With ωB97M-V//r2SCAN+rVV10, we obtain for SiF$_4$ on clean amorphous InGaZnO$_4$ (adsorbed without dissociation, 0.86/nm²) (remark: not checked against measurements; one small patch, and a learned potential made the glass) an E$_{ads}$ (negative for stable adsorption) of -2.04 eV.
Calculations on SiBr$_2$Cl$_2$ adsorbed on the Si-terminated TiSi(210) surface (b < c < a) with r2SCAN+rVV10//rev-vdW-DF2 (remark: the same calculation in rev-vdW-DF2 missed its lab check) yield an adsorption energy (negative values indicate binding) of -0.72 eV and a ΔE$_{form}$ (ref. HCl(g), SiH$_4$(g), HBr(g), H$_2$(g)) of -3.93 eV.